Calculated properties

DFT-PBEsol predicts that the (11-20) face of Sr2RhGa (space group R3m, #160) (film 6.4 angstroms in thickness) has a DOS near E_F (about ±0.2 eV) of 0.794 states/eV per atom.

WC predicts that the (110) face of SrN (space group C2/m, #12) (film 9.0 angstroms in thickness) has a DOS near E_F (about ±0.2 eV) of 0.781 states/eV per atom.

r²SCAN+D3(BJ) gives TaRuRhGe (space group I-4m2, #119) a DOS near E_F (about ±0.2 eV) of 0.247 states/eV per atom and an average v_F of 3.647 10⁵ m/s.

DFT-PBEsol gives the (010) face of NbCo2B2 (space group Cmc21, #36) (film 14.2 angstroms in thickness) a DOS near E_F (about ±0.2 eV) of 0.733 states/eV per atom.

DFT-PBEsol gives a (001) surface slab of V2W5 (approx. thickness: 14 Å, orientation: {310} (parent cubic basis), substitution: Cr for outermost W) a DOS near E_F (about ±0.2 eV) of 0.774 states/eV per atom, a degree of spin polarisation around E_F of -3.16 % and a max. atomic spin moment m_s of 1.232 μB.

hybrid DFT (HSE06) gives the (100) face of La2PtGa (space group P21/m, #11) (film 5.7 angstroms in thickness) a DOS near E_F (about ±0.2 eV) of 0.741 states/eV per atom.

DFT (LDA) gives a nanosheet of VPt2S4Te2 (space group C2/m, #12) (layer count 1) (remark: doubtful) a DOS near E_F (about ±0.2 eV) of 0.452 states/eV per atom, a degree of spin polarisation around E_F of 81.23 % and a max. atomic spin moment m_s of 1.137 μB.

DFT-PBEsol gives a (101) surface slab of ordered Ta2Ge0.5Si0.5 (ca. 8 Å thick) a DOS near E_F (about ±0.2 eV) of 0.821 states/eV per atom.

DFT (r2SCAN) gives Rh2B (space group Pnnm, #58) a DOS near E_F (about ±0.2 eV) of 0.806 states/eV per atom.

hybrid DFT (HSE06) predicts that HfAuZn4 (space group P6/mmm, #191) has a DOS near E_F (about ±0.2 eV) of 0.297 states/eV per atom.

DFT-PBEsol predicts that the (0001) face of hcp Hf (film 7.5 angstroms in thickness) has a DOS near E_F (about ±0.2 eV) of 1.750 states/eV per atom.

SOGGA gives the (001) surface of Y4RhNi (space group C2/c) (10.1 Å film) a DOS near E_F (about ±0.2 eV) of 1.000 states/eV per atom.